DFT results

Task: estimate the HSE result for trigonal cadmium mercury zinc selenide (CdHg3Zn4Se8) (space group P3m1) ((10-10) in-plane biaxial strain of -0.8%).
Answer: volume 26 Å³/atom

Q: What does HSE12s give for Ag3VO4 (space group P-43m)?
A: The calculated band gap is 1.9 eV.

Q: What does GGA-PBEsol give for rhombohedral potassium thallium calcium bromide (KTlCa2Br6) (space group R3)?
A: The median energy of the optical transitions is 7.140 eV.

Task: estimate the DFT-LDA result for cubic intermetallic CrCu2Pd (space group Fm-3m) (remark: not the ground state).
Answer: volume 12 Å³/atom

Task: estimate the PET-OMat-S (machine-learned potential) result for monoclinic intermetallic La3YAu4Sn4 (space group C2/m).
Answer: volume 26 Å³/atom

Q: What does HSE give for rhombohedral lead cadmium tin telluride (Pb3CdSnTe5) (space group R3m) (R3m-type order, 21% pairs of dissimilar atoms) (remark: doubtful: it includes the strain energy of another functional's geometry)?
A: The energy relative to the R3m order with 29% unlike pairs is -2.254 meV/atom.

Task: estimate the PET-OMat-S (machine-learned potential) result for tetragonal intermetallic Nb5MnRh4 (space group P4/mmm) (remark: doubtful: the cell is unstable against strain in DFT).
Answer: shear modulus (Hill average) 50.83 GPa, Young's modulus (Hill average) 141.1 GPa, elastic constant C11 318.9 GPa, elastic constant C12 130.4 GPa, elastic constant C13 167.0 GPa and elastic constant C33 320.1 GPa

Q: What does HSE give for tetragonal intermetallic FePdAl2 (space group P4/mmm)?
A: The density of states within about 0.2 eV of the Fermi level is 0.170 states/eV per atom, the mean Fermi velocity is 7.720 10⁵ m/s, the shear modulus (Hill average) is 107.4 GPa, the Young's modulus (Hill average) is 270.0 GPa, the elastic constant C11 is 303.1 GPa and the elastic constant C12 is 145.2 GPa.